First-principles data

| compound | symmetry | system | functional | computed E<sub>g</sub> (direct) [eV] |
|---|---|---|---|---|
| HgZn4Te5 | R3m | at 1.5 GPa | DD-r²SCANH+SOC | 1.264 |
| SnHg₂TeSSe | P2₁ | - | hybrid DFT (HSE06) | 1.962 |